Task: estimate the DFT-HSE06 result for a defect pair of a boron substitutional on gallium and a phosphorus substitutional on nitrogen in alpha-GaN (charge +1, spin 1/2, about Cs symmetry, nucleus: Ga with 4 N at 1.95 to 2.09 Å, 3.1 Å from the atom with the most spin) (remark: this charge is never the stable one; the isotropic part lacks core polarization).
Answer: isotropic hf interaction constant a of ⁶⁹Ga -27.1 MHz and axial hyperfine coupling constant b of ⁶⁹Ga (with A∥ = a + 2b) 1.81 MHz